Calculated properties

formula, symmetry, method, result
Ti6BiS13Br, R3, HSE06+D3, mass per unit volume 3.66 g/cm³; energy above the lowest-energy combination of other phases 118 meV atom⁻¹
HfAgRbTe2S, P2_1/m, r²SCAN, mass per unit volume 6.21 g/cm³; energy above the lowest-energy combination of other phases -1 meV atom⁻¹; atomisation energy per atom 4.04 eV/atom